## tetragonal YScIn<sub>2</sub>N<sub>4</sub> in P4/mmm, +3.6% biaxial strain in the (001) plane, other dimensions held
rSCAN results
energy relative to the unstrained cell: 38.59 meV/atom
mean in-plane stress, positive in tension: 11.90 GPa

## BaMgZrSe4 in P4/nbm, +2.4% biaxial strain in the (001) plane
r2SCAN results
energy relative to the unstrained cell: 5.747 meV/atom
mean in-plane stress, positive in tension: 1.126 GPa

## 1T-HfSe2 in P-3m1, +0.8% uniaxial strain along [1-100]
vdW-DF3-opt1 results
energy relative to the unstrained cell: 0.543 meV/atom
uniaxial stress, positive in tension: 0.899 GPa

## shandite-type Ni<sub>3</sub>In<sub>2</sub>Se<sub>2</sub>, -2.25% biaxial strain in the (11-20) plane, other dimensions held
PET-OMAD-S (machine-learned potential) results
energy relative to the unstrained cell: 10.81 meV/atom
mean in-plane stress, positive in tension: -4.963 GPa